We ran RPA@r2SCAN on Al₂NiRh [No. 225] (remark: doubtful: it includes the strain energy of another functional's geometry) and found that its energy relative to the P4/mmm phase is 46.22 meV/atom.
When ZnMgO₂ [No. 156] is calculated with SCAN (remark: doubtful: it includes the strain energy of another functional's geometry), the energy relative to the P4/mmm phase is -0.37 meV/atom.